DFT results

the aqueous [Sn(C2H3O2)(OH)3(H2O)2] complex (octahedral, singlet, ligand bound by 1 carboxyl O; ligand, in any protonation state: acetate) was studied in B3LYP-D4/C-PCM with 12 explicit outer waters, where its mean coordination bond length ⟨Sn–O(carboxyl)⟩ equals 2.125 Å, its average Sn–OH bond length equals 2.043 Å, its d_avg(Sn–OH₂) equals 2.160 Å, its number of hydrogen bonds accepted from the solute by outer-shell water molecules equals 5 and its hydrogen-bond number N_HB (donor: outer waters, acceptor: solute) equals 7.